DFT results

An O atom (bonded to 2 In and 1 Zn at 1.87 to 2.10 Å) in underdense amorphous InGaZnO₄ of density 4.75 g/cm³ (pristine, quenched model 7) was studied in HSE06 on r²SCAN geometries (remark: such values missed their lab check; a learned potential made the glass), where its quadrupole coupling C_Q of ¹⁷O equals 4.95 MHz.